RaIF [#129] by r²SCAN+rVV10 => mean Bader basin volume (Ra) 29.0 Å³, mean Bader basin volume (I) 47.4 Å³, mean Bader basin volume (F) 15.1 Å³